crystal  space group  method  plasma energy [eV]  root-mean-square Fermi velocity [×10⁵ m/s]  electrical resistivity times electron MFP [×10⁻¹⁶ Ω m²]  lowest plasma frequency ωp [eV]  maximum plasma energy ħω_p [eV]  ρλ product along the best axis [×10⁻¹⁶ Ω m²]
Zr4Al3C6  P63/mmc  r²SCAN  3.17  8.07  39.4  0.45  3.87  26.5